At the transition-state theory with Eckart tunneling on PW6B95-D3(BJ)//ωB97X-D3(BJ) level, the vapor-phase conversion of SiHCl3 and GeH4 into SiH2Cl2 and GeH3Cl by exchange of ligands (remark: not checked against measurements) shows a log10(k∞/cm³ molecule⁻¹ s⁻¹) at 100 °C of -39.3, a log10(k∞/cm³ molecule⁻¹ s⁻¹) at 200 °C of -33.7, a log10(k∞/cm³ molecule⁻¹ s⁻¹) at 300 °C of -30.0 and a log10(k∞/cm³ molecule⁻¹ s⁻¹) at 400 °C of -27.4. At the r²SCAN+rVV10 level, the etch step *Ta + *OH + HF(g) + NH3(g) → *Ta-F + H2O(g) + NH3(g) (HF turning OH into H2O, with NH3 as the proton's relay) on Ta2O5 (amorphous, OH surface density 4.7/nm²) (at a site with one Ta that starts bonded to O at 1.88, O at 1.89, O at 1.90, O at 1.91 and O at 2.05 Å, 1.27 nm² cell) (remark: one patch of a glass that a learned potential made; the surface is metastable, as it has a lower form) shows a Ta–F distance of the newly created bond at the product geometry of 1.86 Å. At the optB88-vdW//rev-vdW-DF2 level, the reaction Ni(dmap)2* → Ni(CH3N(CH3)CHCH(CH3)O)(dmap)* + H* on Ni/Si-terminated NiSi(111) precovered with 7.8 Ni per nm² (1.54 nm² cell, dmap: 1-dimethylamino-2-propoxide) (remark: the same calculation in rev-vdW-DF2 missed its lab check on clean surfaces' barriers; the clean surface was searched harder than the layer; it binds differently on the clean surface) shows a change in apparent activation energy relative to the clean surface, both measured from the gas phase of 0.87 eV. At the r²SCAN+rVV10 level, one Ar atom in amorphous phase of TiSi2O6 (at one cell's bottleneck, in a ring of 3 Ti, 4 Si and 7 O atoms, centred 2.19 Å from the nearest atom of the undisturbed glass, closest contact Ar to O 2.59 Å) (remark: not checked against measurements; a learned potential made the glass) shows a permeation activation energy EP (maximum along the most favorable pathway through the glass, measured from the free gas) of 1.45 eV and a zero-point energy correction to the permeation barrier of 0.03 eV. According to r²SCAN+rVV10, one F atom on defective freestanding ML 1H-WSe2 (single Se vacancy in the top plane) (remark: r2SCAN+rVV10 missed the one such barrier measured; bonds of the sheet break open) has a transition-state energy for permeation relative to the free atom of 0.82 eV, an ETS for penetration relative to ½ F2 of 1.66 eV and a penetration TS energy referenced to an adatom on the defect-free sheet of 2.34 eV. At the B3LYP-D4/C-PCM level, the wet-etch step in which H3PO4 in water breaks the Zr-O bond of the ZrO2 cluster model Zr(OH)2F-OZr(OH)3 (3 further explicit waters, etchant at 1 mol/L, a path on which the metal first binds the new group) (remark: this method missed its lab check; the metal has fewer neighbors than in many solids, so may react far more easily than its film; the metal may hold too few waters; ωB97M-V's barriers on metals are below measured ones; forms with a further bridge, which can be much lower, were left out) shows a rise in G at 25 °C evaluated between the same two points as the ωB97M-V barrier of 28.8 kJ mol⁻¹. At the ωB97M-V/SMD//B3LYP-D4 level, the second transition state in the aqueous cleavage of the Si-H bond of Si(SiH3)2(OH)-H (a cluster model of silicon) by HF with H3O⁺ (3 further explicit waters, etchant at 1 mol/L, its parts already together, associative path; at this point: Si-H breaks and 2 H transfers) shows a Si–H(leaving group) Wiberg bond index of 0.38, an IAO net charge q(Si) of the central atom of 0.97 e and a q_IAO(leaving H) of -0.28 e. At the ωB97M-V/C-PCM//B3LYP-D4 level, the aqueous cleavage of the Si-O bond of Si(OSiH3)(CH3)2-OSiH3 (a cluster model of a low-k organosilicate) by F⁻ with NH4⁺ (3 further explicit waters, etchant at 1 mol/L, its parts already together, associative path) (remark: this method missed its lab check; the change with temperature is unreliable) shows a lg(k/s⁻¹) per bond from Eyring theory at 80 °C and c(preassociated etchant) = 1 mol/L of -0.5. At the r²SCAN+rVV10 level, antipolar o-HfO2 (Pbca) with 6.25% of cation sites occupied by Y and 6.25% by V (stress-free, one quasi-random Hf28Y2V2O64 cell) shows an effective CN of O of 3.3 and a mean bond length at O sites of 2.113 Å. At the RPBE ΔSCF on r²SCAN+rVV10 geometries level, a surface Ti atom (bonded to 5 N, and to O of the adsorbate; 1.1 Å below the adsorbate-free surface's top heavy atom; one of 3 alike) beside reacted CO2 (turned into CHNO2 (with NH from the slab, on Ti)) on NH-terminated TiN(111) (1 ML of NH on the sites of the next N layer) (coverage 1.08 per nm²) (remark: its lab check passed, but had no case like this; an idealized termination; its calibration, in a metal, may not carry over; other products may be lower) shows a Ti 2p3/2 core-level binding energy relative to EF (calibrated against one experimental peak) of 454.84 eV. According to ωB97X-D3(BJ), the product complex of the gas-phase ligand exchange PtH2(CH3)Cp + AlH3 → PtH3Cp + AlH2(CH3) (singlet) has a distance between the Al and C atoms that become bonded in the reaction of 1.96 Å and a Mayer bond order for the aluminum–carbon bond established in the course of the reaction of 1.07. According to harmonic transition-state theory on RPBE//rev-vdW-DF2, the reaction NH3* → NH2* + H* on Ru(0001) precovered with 1.3 cod per nm² (1.59 nm² cell, cod: 1,5-cyclooctadiene) has a log10(k1/s⁻¹), forward step, T = 200 °C of 1.2, a log10(k1/s⁻¹), forward step, T = 300 °C of 3.2, a log10(k1/s⁻¹), forward step, T = 400 °C of 4.7 and a log10 of the reverse rate coefficient in s⁻¹ per surface site at 300 °C, for unit coverages of the reacting species of 2.2.